Computed values

gaseous Si(O)H2, name: dihydridooxosilicon by G0W0@ωB97X-D3(BJ)//ωB97X-D3(BJ) (remark: not checked against measurements) → binding energy of occupied level 6 counted down from the HOMO, degenerate levels counted once 28.8 eV